DFT-PBEsol gives HfTiSi4 in #38 a unit-cell edge length a of 3.597 Å, a length of lattice vector b of 3.583 Å, a unit-cell edge length c of 13.90 Å, a density of 6.281 g cm⁻³, an average nearest-neighbour interatomic distance of 2.520 Å and a minimum interatomic distance of 2.401 Å.

DFT-PBEsol gives a nanosheet of Ga3Te2Se a unit-cell edge length a of 3.968 Å, a length of lattice vector b of 22.90 Å and a distance between the outermost atomic planes of 5.504 Å.

DFT-PBE gives Cr2CO in #187 (remark: doubtful) a unit-cell edge length a of 2.717 Å, a unit-cell edge length c of 5.318 Å, a density of 6.447 g cm⁻³, an average nearest-neighbour interatomic distance of 2.031 Å and a minimum interatomic distance of 2.004 Å.

DFT-PBEsol predicts that CaF2 in #139 (biaxially strained by +1.5% in the (001) plane) has a unit-cell edge length a of 3.895 Å and a unit-cell edge length c of 5.381 Å.

DFT (LDA) gives gallium incorporated on the indium sublattice in Mo3InSe3 in #176 (1/4 substitution) a unit-cell edge length a of 8.524 Å, a unit-cell edge length c of 4.454 Å, an average distance from the dopant site to its 12 nearest neighbors of 3.300 Å and a ΔV_atom/V_atom of -1.722 %.

DFT-PBEsol gives InGaP2 in #156 a unit-cell edge length a of 3.984 Å, a unit-cell edge length c of 6.589 Å, a density of 4.519 g cm⁻³, an average nearest-neighbour interatomic distance of 2.405 Å and a minimum interatomic distance of 2.356 Å.

DFT-PBEsol predicts that antimony incorporated on the germanium sublattice in Mg6SiGe2 in #71 (doped with 12.5% antimony) has a unit-cell edge length a of 4.523 Å, a length of lattice vector b of 6.379 Å, a unit-cell edge length c of 13.49 Å, an average distance from the dopant site to its 8 nearest neighbors of 2.910 Å and a ΔV_atom/V_atom of 1.457 %.

DFT (r2SCAN) predicts that HfTa2Nb2C5 in #8 has a unit-cell edge length a of 5.520 Å, a length of lattice vector b of 3.187 Å and a unit-cell edge length c of 13.11 Å.

DFT-PBE predicts that WTiSi2 in #44 has a unit-cell edge length a of 3.119 Å, a length of lattice vector b of 7.869 Å and a unit-cell edge length c of 4.833 Å.

DFT-PBEsol predicts that N substituting for O (site 3 of 4) in MgZn3O4 in Pm (12.5% N) has a unit-cell edge length a of 5.179 Å, a length of lattice vector b of 3.262 Å, a unit-cell edge length c of 5.629 Å, an average distance from the dopant site to its 4 nearest neighbors of 1.964 Å and a ΔV_atom/V_atom of 0.237 %.

DFT-PBEsol gives AlPS4 in #82 a unit-cell edge length a of 5.516 Å, a unit-cell edge length c of 8.605 Å, a density of 2.361 g cm⁻³, an average nearest-neighbour interatomic distance of 2.093 Å and a minimum interatomic distance of 2.056 Å.

DFT-PBE predicts that Cd substituting for Zn in B2 MnZn in Pm-3m (1 in 16) has a unit-cell edge length a of 3.041 Å, an average distance from the dopant site to its 8 nearest neighbors of 2.713 Å and a ΔV_atom/V_atom of 1.845 %.

DFT-PBE gives antimony incorporated on the sulfur sublattice in rock-salt PbS (1/16 substitution) a unit-cell edge length a of 6.032 Å, an average distance from the dopant site to its 6 nearest neighbors of 3.100 Å and a ΔV_atom/V_atom of 1.207 %.

DFT-PBE predicts that palladium incorporated on the nickel sublattice in TiNiSi2 in #123 (1/8 substitution) has a unit-cell edge length a of 3.840 Å, a unit-cell edge length c of 3.538 Å, an average distance from the dopant site to its 12 nearest neighbors of 2.713 Å and a ΔV_atom/V_atom of 1.549 %.

DFT (r2SCAN) predicts that Pt in Fm-3m has a unit-cell edge length a of 3.940 Å. Experiment gives Pt (Fm-3m) a = 3.923 Å (cubic, 300 K).

PBE+D3(BJ) predicts that zinc incorporated on the gallium sublattice (next to 1 Ga and 3 S) in InGaSSe in #156 (1/8 substitution) has a unit-cell edge length a of 3.828 Å, a unit-cell edge length c of 15.87 Å, an average distance from the dopant site to its 4 nearest neighbors of 2.409 Å and a ΔV_atom/V_atom of -0.837 %.